Computed values

| crystal | symmetry | case | method | remark | top optical phonon [cm-1] |
|---|---|---|---|---|---|
| DyIn3Mg2 | Cmmm, No. 65 | - | MACE-MPA-0 (machine-learned potential) | without LO-TO splitting | 204 |
| alpha-O7Si2Y2 | P-1, No. 2 | -0.5% strain applied along the [001] axis | DFT-r2SCAN | without LO-TO splitting | 1043 |
| Fe3Mn2Pt4Ni3 | P2/m | - | PET-OMat-S (machine-learned potential) | not the ground state; without LO-TO splitting | 257 |
| In4Al2PAs5 | P3m1 | - | PET-OMat-S+D3(BJ) (machine-learned potential) | without LO-TO splitting | 423 |
| NbV2Sb | Ama2 | - | DFT-HSE06 | without LO-TO splitting | 279 |
| Au2Ba4CNRh2 | I4/mmm, No. 139 | - | MACE-MPA-0 (machine-learned potential) | without LO-TO splitting | 648 |
| potarite (HgPd) | - | [100]–[001] shear strain: +1.5% | MACE-MPA-0 (machine-learned potential) | without LO-TO splitting | 142 |
| Pb3CdTe4 | R-3m | - | r2SCAN+rVV10 | without LO-TO splitting | 123 |
| HfLu2O6Sr | R-3, No. 148 | - | DFT-PBEsol | without LO-TO splitting | 690 |
| Al5Co2Ti | I4/mmm, No. 139 | - | DFT-HSE06 | without LO-TO splitting | 397 |
| CoCuTiZn | F-43m, No. 216 | - | PET-OMat-S (machine-learned potential) | without LO-TO splitting | 250 |
| FeW4 | I4/m, No. 87 | - | MACE-MPA-0 (machine-learned potential) | without LO-TO splitting | 207 |
| MgSe4Tl2 | P-42m, No. 111 | - | DFT-PBEsol | without LO-TO splitting | 291 |
| AlAsIn4N4 | R3m, No. 160 | - | MACE-MPA-0 (machine-learned potential) | without LO-TO splitting | 695 |
| CaNb2O6Sr | Pmn2_1, No. 31 | - | SevenNet-0 (machine-learned potential) | without LO-TO splitting | 669 |
| Ir2SiZr | Cmcm, No. 63 | - | PET-OMat-S (machine-learned potential) | without LO-TO splitting | 389 |